Calculated properties

Calculations on the (010) surface plane of orthorhombic Ta$_2$NbN$_3$ (Amm2) (4.4 Å thick layer) with DFT-r2SCAN yield a work function Φ of 4.2 eV.
Calculations on the (001) surface of HfTa2Ge2Si4 (C222) (6.7 Å film) with DFT-PBEsol yield a work function Φ of 4.3 eV.
With DFT-PBE, we obtain for the (100) surface of FeB-type HfSi (Pnma) (10.2 Å film) a work function Φ of 2.8 eV.
Calculations on the (100) surface plane of monoclinic WGeSi (C2/m) (16.0 Å thick layer) with DFT-PBEsol yield a work function Φ of 4.6 eV.
Calculations on the (010) surface plane of iridarsenite (IrAs$_2$) (9.1 Å thick layer) with DFT-r2SCAN yield a work function Φ of 5.0 eV.
Calculations on the (001) surface plane of cubic CrSi (P2$_1$3) (6.8 Å thick layer) with DFT-PBEsol (remark: doubtful) yield a work function Φ of 4.4 eV. As measured, CrSi (P213) has a work function of 3.47 eV (298 K).
With DFT-PBEsol, we obtain for the (100) surface plane of tetragonal SrRu$_2$As$_2$ (I4/mmm) (6.3 Å thick layer) a work function Φ of 4.0 eV.
Calculations on the (010) surface plane of orthorhombic TiMo$_4$ (Fmmm) (4.5 Å thick layer) with DFT-PBE yield a work function Φ of 4.5 eV.